| formula | system | method | centre-to-ligand As–H distance [Å] | shortest center-to-ligand As-N distance [Å] | longest As(center)–N(ligand) distance [Å] | smallest ∠(H–As–N) [degrees] | widest angle at arsenic between As–H and As–N bonds [degrees] | N–As–N angle [degrees] |
|---|---|---|---|---|---|---|---|---|
| gaseous AsH(NEt2)2⁺ | doublet, cation of: bis(diethylamino)arsine | ωB97X-D3(BJ) | 1.523 | 1.763 | 1.953 | 88 | 100 | 102 |